First-principles data

LaPdGe2Si (I4mm), (100) facet, 11.1 Å film
functional: GGA-PBEsol
work function Φ: 3.98 eV

NiCu3Al6 (P3m1), (11-20) facet, 6.1 Å film
functional: GGA-PBEsol
work function Φ: 4.63 eV

Ru2AuAl3 (P4/mmm), (110) facet, 10.9 Å film
functional: r2SCAN+SOC
work function Φ: 4.80 eV

CuNi3Sn2Sb (Cm), (010) surface, 4.0 Å film
functional: GGA-PBEsol
work function Φ: 4.57 eV

Ta5W4Al (P4/mmm), (110) facet, 4.6 Å film
functional: GGA-PBEsol
work function Φ: 4.75 eV

V, film, in (111) orientation,, about 8 Å thick
functional: HSE06
work function Φ: 3.95 eV

CaMg5Ga2 (Immm), (010) facet, 12.6 Å film
functional: HSE06
work function Φ: 3.25 eV

In6GaBi2, film, in (001) orientation,, about 8 Å thick (on the ordered crystal's own axes), with Sn for the outermost In
functional: HSE06
work function Φ: 3.89 eV

HgP2 (Cm), (11-20) facet, 8.3 Å film
functional: HSE06
remark: doubtful
work function Φ: 4.65 eV

PtBiSb (P213), (001) facet, 13.2 Å film
functional: GGA-PBEsol
work function Φ: 4.42 eV

ZrPtZn2 (F-43m), (110) facet, 8.9 Å film
functional: r²SCAN
work function Φ: 4.10 eV

TaRhNiZn (I-4m2), (100) facet, 5.8 Å film
functional: r2SCAN+rVV10
work function Φ: 4.62 eV

PtCu (I41/amd), (001) facet, 9.5 Å film
functional: r²SCAN
work function Φ: 5.40 eV

Sn5Se5S (C2/m), (010) facet, 8.7 Å film
functional: HSE06
work function Φ: 4.82 eV

H2V2O5 (C2/m), (100) surface, 6.0 Å film
functional: PBEsol+SOC
work function Φ: 4.91 eV

YZnPS, neutral point defect V_Zn in a sheet, 32-atom cell
functional: LDA
remark: doubtful
work function Φ: 6.61 eV